Calculated properties

Task: estimate the r²SCAN result for ordered Mg0.25Cd0.5Zn0.25O (#74).
Answer: volume per atom 11 Å³/atom

Q: What does r2SCAN+rVV10 give for Zr2CS2 (#164)?
A: The B_0 is 59 GPa.

Q: What does GGA-PBEsol give for MgCoIn2 (P42/mnm)?
A: The heat of formation is -0.1 eV/atom.

Q: What does r²SCAN give for a CsBiSc2O6(0001) slab (#148)?
A: The surface energy γ is 0.2 J/m².

Q: What does r2SCAN+rVV10 give for Be3Te5 (P42/nnm)?
A: The net spin moment is 0.0 μB/atom.

Q: What does AMSET without the carriers' screening of phonons (r2SCAN's bands fitted to HSE06's, with spin-orbit coupling) give for SiTe2 (P21/c) (temperature: 900, bands: hse06, carriers: electrons, doping: 19)?
A: The AMSET electron drift mobility at T = 900 K is 21 cm²/(V s), the second-best-axis μ_n at 900 K computed with AMSET is 16 cm²/(V s), the ratio of POP to total scattering rate for electrons in the pristine crystal at T = 900 K is 83 %, the polar optical phonon scattering rate of electrons in the pure crystal at 900 K is 96.3 per ps, the μ_e (n = 10¹⁹ cm⁻³, 900 K, AMSET) is 16 cm²/(V s) and the electrical conductivity at an electron concentration of 10¹⁹ cm⁻³ and 900 K (AMSET) is 26 S/cm.

Task: estimate the r2SCAN+rVV10 result for InAlSb2 (R3m).
Answer: net spin moment 0.0 μB/atom

Task: estimate the DD-r2SCANH with spin-orbit coupling result for Ti2TeO6 (#5).
Answer: excess of the smallest direct bandgap over the fundamental bandgap at the DD-r2SCANH level 0.29 eV

Q: What does r2SCAN+rVV10, without spin-orbit coupling, over all directions give for NaSc2PS2 (#164)?
A: The conduction-band effective mass is 0.46 m0.

Task: estimate the r²SCAN result for Mn2CoSn (#44).
Answer: shear modulus μ 42 GPa and Young's modulus (Y) 111 GPa

Q: What does r²SCAN give for BAsO3 (#33)?
A: The D_calc is 2.62 g cm⁻³, the decomposition energy (negative if stable) is 21 meV atom⁻¹ and the E_coh is 5.40 eV/atom.

Task: estimate the isotropic Eliashberg theory in PBEsol result for Zr2Nb2In (#129).
Answer: superconducting transition temperature from isotropic Eliashberg theory 7.2 K

Q: What does r²SCAN give for Ni2Be3Si (R3m)?
A: The volume per atom is 9 Å³/atom.

Task: estimate the r²SCAN result for InGaO3 (#161).
Answer: net spin moment 0.0 μB/atom

Task: estimate the r²SCAN result for RbBaSnNbO6 (#186).
Answer: lattice thermal conductivity along the a axis at 300 K from the Boltzmann transport equation with r2SCAN 1.69 W/m·K, lattice thermal conductivity along the b axis at 300 K (BTE, r2SCAN) 1.69 W/m·K, κ_L along c at 300 K (r2SCAN-BTE) 1.96 W/m·K, thermal-conductivity-weighted median phonon mean free path at 300 K from r2SCAN BTE calculations 4.5 nm, lattice contribution to the thermal conductivity at 300 K (directional average, single isotope per element, r2SCAN + BTE) 1.79 W/m·K and proportion of heat-carrying phonon scattering due to four-phonon interactions in an r2SCAN BTE calculation at 300 K 17.0 %

Q: What does r²SCAN give for scheelite-type yttrium arsenate (#88)?
A: The r2SCAN Boltzmann-transport lattice thermal conductivity κ_l along the best-conducting direction at 300 K is 13.02 W/m·K and the r2SCAN lattice thermal conductivity to linear CTE ratio κ_L/α at 300 K is 1.70 MW/m.

Task: estimate the r2SCAN+rVV10 result for K3Lu(AsO4)2 (P-3m1).
Answer: shear modulus μ 34 GPa and Young's modulus (Y) 86 GPa

Task: estimate the r2SCAN, harmonic result for MgO2 (Pa-3).
Answer: min. optical phonon freq. at Γ (DFT-r2SCAN, neg. if imag.) 227 cm⁻¹, ω_max(Γ) (r2SCAN, no LO-TO splitting) 909 cm⁻¹, lowest cell-doubling phonon frequency (r2SCAN, negative if imaginary) 163 cm⁻¹, r2SCAN imaginary soft-mode frequency (most negative value, 0 if none) 0 cm⁻¹, upper limit of the r2SCAN phonon spectrum 909 cm⁻¹ and mean vibrational frequency from the r²SCAN functional 425 cm⁻¹

Q: What does r2SCAN+rVV10 give for In6Te5 (#166)?
A: The volume per atom is 32 Å³/atom.

Q: What does r2SCAN, for the best-conducting or the mean polarisation give for Ge4W3N9 (#187)?
A: The threshold energy for interband transitions to give ε″ = 1 (most conductive or averaged polarisation) is 1.15 eV and the ħω_p of the lowest plasmon (most conductive polarisation or polarisation average) is 0.85 eV.

Q: What does GGA-PBEsol give for W2OsC (R-3m)?
A: The D_calc is 18.43 g cm⁻³, the decomposition energy (negative if stable) is 234 meV atom⁻¹ and the total density of states (TDOS) at E_F is 0.44 per eV per atom.

Task: estimate the GGA-PBEsol result for InSb2O6 (#136).
Answer: volume per atom 13 Å³/atom

Task: estimate the r2SCAN+rVV10 result for a Li4PbTe3(0001) slab (#166).
Answer: surface energy γ 0.3 J/m²

Task: estimate the r²SCAN result for Co2Al4O9 (#147).
Answer: lattice thermal conductivity along the a axis at 300 K from the Boltzmann transport equation with r2SCAN 32.53 W/m·K, lattice thermal conductivity along the b axis at 300 K (BTE, r2SCAN) 32.53 W/m·K, κ_L along c at 300 K (r2SCAN-BTE) 31.65 W/m·K, thermal-conductivity-weighted median phonon mean free path at 300 K from r2SCAN BTE calculations 86.5 nm, lattice contribution to the thermal conductivity at 300 K (directional average, single isotope per element, r2SCAN + BTE) 32.26 W/m·K and proportion of heat-carrying phonon scattering due to four-phonon interactions in an r2SCAN BTE calculation at 300 K 2.0 %

Task: estimate the r2SCAN with spin-orbit coupling result for SrCa2Hf2O7 (#36).
Answer: electronic band gap E_g at the r²SCAN+SOC level 4.85 eV

Q: What does HSE give for actinium nitride (#225)?
A: The net spin moment is 0.0 μB/atom.

Task: estimate the r2SCAN+rVV10 result for Be4AsTe3 (#121).
Answer: net spin moment 0.0 μB/atom

Q: What does Meep, on r2SCAN+rVV10 with the gap of HSE06 give for Sb3AsO6 (#2)?
A: The 193 nm extinction ratio as a wire-grid polarizer is 41.0 dB and the 193 nm transmittance as a wire-grid polarizer is 27 %.

Task: estimate the r2SCAN+U result for LuCu6Ta7O22 (C2).
Answer: computed E_gap 2.1 eV

Q: What does Boltzmann equation in r2SCAN+U, with Cu's mass set to 23 give for CuMoO2 (#166) (temperature: 300, mass of: Cu, mass: 23.0) (remark: without scattering by spins)?
A: The average lattice thermal conductivity at 300 K (BTE, r2SCAN+U) with the atomic mass of one element changed is 24.45 W/m·K, the lattice thermal conductivity along the most conductive direction at 300 K from the Boltzmann transport equation (r2SCAN+U, atomic mass of one element changed) is 29.32 W/m·K, the minimum over directions of the lattice thermal conductivity κ_l at 300 K from r2SCAN+U Boltzmann transport with mass substitution on one element is 22.01 W/m·K, the ratio of κ_ph in the most conductive direction to that in the least conductive at 300 K with one element assigned a different mass (BTE, r2SCAN with Hubbard U) is 1.33, the average isotopically pure lattice thermal conductivity at 300 K (BTE, r2SCAN+U, atomic mass of one element modified) is 25.81 W/m·K and the a-axis lattice thermal conductivity at 300 K (BTE, r2SCAN+U, atomic mass of one element modified) is 22.01 W/m·K.

Task: estimate the Meep, on r2SCAN+rVV10 result for Ge3Se2S (P-3m1).
Answer: 365 nm extinction ratio as a wire-grid polarizer 45.0 dB and 365 nm transmittance as a wire-grid polarizer 61 %

Task: estimate the Boltzmann equation in r2SCAN+rVV10 result for ordered Mg0.75Hg0.25Se (#215).
Answer: relative coherence contribution to the lattice thermal conductivity at 300 K (BTE, r2SCAN) 3.76 %, anisotropy factor κ_lat(max)/κ_lat(min) at T = 300 K from the BTE with the r2SCAN meta-GGA 1.00, r2SCAN BTE phonon thermal conductivity κ_ph in the direction of poorest heat conduction at 300 K 3.09 W/m·K, average relative linewidth ⟨Γ/ω⟩ at 300 K from the r2SCAN phonon Boltzmann equation 1.80 % and isotropic average of the lattice thermal conductivity tensor at 300 K (Boltzmann transport, r2SCAN meta-GGA) 3.09 W/m·K